Task: estimate the GAM result for the (110) face of ZnAg8Au2 (C2/m, no. 12) (7.8 Å thick) (remark: doubtful: it includes the strain energy of another functional's geometry).
Answer: E_surf 0.77 J m⁻²

Task: estimate the SevenNet-l3i5 (machine-learned potential) result for the (001) surface of KBr3 (P-1) (14.0 Å film).
Answer: E_surf 0.06 J m⁻²

Task: estimate the DFT-PBEsol result for the (100) face of RuLiO3 (Pnma, no. 62) (10.3 Å thick).
Answer: E_surf 1.15 J m⁻²

Q: What does MACE-MPA-0 (machine-learned potential) give for the (110) face of Sn2GaSb (I-42d, no. 122) (11.2 Å thick)?
A: The E_surf is 0.44 J m⁻².

Task: estimate the HISS+SOC result for the (110) face of MoW2Ta (F-43m, no. 216) (9.0 Å thick) (remark: doubtful: it includes the strain energy of another functional's geometry).
Answer: E_surf 3.69 J m⁻²

Q: What does PET-OMAD-S (machine-learned potential) give for the (010) face of Bi2AuPtBa (P21/m, no. 11) (9.8 Å thick)?
A: The E_surf is 0.52 J m⁻².

Q: What does MS1 give for the (0001) surface of hexagonal K3Bi (P63/mmc) (16.3 Å film) (remark: doubtful: it includes the strain energy of another functional's geometry)?
A: The E_surf is 0.18 J m⁻².

Task: estimate the DFT-PBEsol result for the (101) face of Zn3HfMg2 (P4/mmm, no. 123) (12.0 Å thick).
Answer: E_surf 1.37 J m⁻²